## V2Cr2Mo [Amm2]
MACE-MPA-0 (machine-learned potential) results
formation energy from the elements: -0.06 eV atom⁻¹

## ZrIrP [F-43m]
DFT (LDA) results
formation energy from the elements: -1.00 eV atom⁻¹